formula  system  theory  remark  energy relative to N on the surface [eV]
subsurface interstitial N under the Si/Ti-terminated C54-TiSi₂(131) surface  axes a < b < c, the most weakly bound atom of an adsorbed layer of 5.4 N atoms/nm² (4 per cell), with the others left on the surface, most stable site 2.15 to 4.3 Å deep  rev-vdW-DF2  this method missed its lab check on pure metals  1.66